{"compound": "Mn₃MgCaO₈", "space_group": "Cm", "method": "r2SCAN", "average distance d_avg from Ca to the 6 nearest atoms [Å]": 2.288, "average distance d_avg from Mg to the 6 nearest atoms [Å]": 2.184}